At the DFT-HSE06 level, C replacing O next to Hf replacing Zr in baddeleyite (zirconium dioxide) (remark: C_O–Hf_Zr(+6) may not be converged) shows a metastable transition level (6+/5+) above Ev of 3.07 eV and a metastable transition level (6+/5+) below Ec of 2.14 eV.
According to DFT-r2SCAN, S replacing O next to N in an interstitial position in monoclinic hafnia (P21/c, no. 14) (remark: S_O–N_i(-1) can rearrange into a lower defect; S_O–N_i can rearrange into a lower defect; a level of S_O–N_i may be missing) has a metastable double acceptor level (−/2−) above Ev of 2.73 eV.
At the PBE0 level, Si replacing Hf next to Ta replacing Hf in HZO (HfZrO4) (Pc, no. 7) (ordered arrangement of the alloy atoms) (remark: some electrons of Si_Hf–Ta_Hf(-2) may be the host's own) shows a metastable triple acceptor level (2−/3−) above Ev of 5.74 eV.